Q: What does r²SCAN give for Ti6Ni8Be15 in Fm-3m?
A: The calculated energy band gap is 0.0 eV.

Q: What does r2SCAN+rVV10 give for Rb2KYBr6 in P42/m?
A: The calculated energy band gap is 4.7 eV.

Q: What does DD-r2SCANH with spin-orbit coupling give for rubidium magnesium hafnium sulfide (Rb₂MgHfS₄) in No. 5?
A: The calculated energy band gap is 5.4 eV.

Task: estimate the r²SCAN result for UFe₂SiC in No. 63 (NSP calculation).
Answer: calculated energy band gap 0.0 eV

Q: What does r²SCAN give for the Fe-Zn compound FeZn in No. 123?
A: The calculated energy band gap is 0.0 eV.

Task: estimate the HSE06 result for rock-salt CuBr.
Answer: calculated energy band gap 2.0 eV
Experimentally, CuBr (zinc blende, F-43m) has a band gap of 3.07 eV (0 K, direct).

Q: What does r2SCAN+rVV10 give for rubidium copper manganese telluride (RbCuMnTe₂) in No. 67?
A: The calculated energy band gap is 1.6 eV.

Q: What does HSE06 give for SrLaNI₂ in No. 12?
A: The calculated energy band gap is 2.9 eV.